| Formula | Functional | Remark | Acceptor level [eV] |
|---|---|---|---|
| GaN containing 10^15 Mg atoms/cm³, grown at 920 °C and anion richness 1 (0 = anion-poor, 1 = anion-rich) | HSE (33% exact exchange) | - | 0.461 |
| lithium-doped Cu2O with a dopant concentration of 10^18 cm⁻³, annealed at 400 °C after growth at 900 °C, an anion share of 0.2 and a hydrogen partial pressure of 10^−2 bar | VASP (PBEsol) | hydrogen from H2 or its compound with the anion, whichever gives it the lower chemical potential | 0.145 |